Simulation summary

Calculations on γ2-AuZn₃ with r2SCAN yield a stiffness matrix element C11 of 140 GPa, a stiffness matrix element C12 of 105 GPa and a stiffness matrix element C44 of 41.4 GPa.

With r2SCAN, we obtain for BaGaSn [P3m1] an Im ε_inter at ħω = 3 eV of 14 and an Im ε_inter at ħω = 5 eV of 7.8.

Calculations on Mn₂O(PO₄) [C2/c] with r2SCAN+U yield a formation energy of -2.30 eV atom⁻¹.

Calculations on C11H12O5 [P1] with r2SCAN+rVV10 yield an electron effective mass along an axis tilted 15 degrees from [110] of 1.4 mₑ, an electron effective mass along an axis tilted 20 degrees from [11̄1] of 2.3 mₑ and an electron effective mass along an axis tilted 12 degrees from [101̄] of 7.8 mₑ.